Simulation summary

| Crystal | Case | Functional | Remark | Gibbs energy ΔG of the post-reactive complex relative to the reactants at infinite separation (25 °C) [kJ mol⁻¹] |
|---|---|---|---|---|
| hydrolysis of the Si–O bond in the SiO2 cluster model Si(OSiH3)(OH)F-OSiH3 by H2O in aqueous solution | pure water, 3 explicit water molecules added, via the associative pathway | r²SCAN-D4/SMD//B3LYP-D4 | this method missed its lab check | 13.0 |
| aqueous Si(GeH3)2(OH)-GeH3 + HF2⁻ reaction (Si–Ge cleavage, SiGe cluster model) | 3 additional explicit water molecules, 1 M etchant, associative mechanism | ωB97M-V/C-PCM//B3LYP-D4 | this method missed its lab check | -54.6 |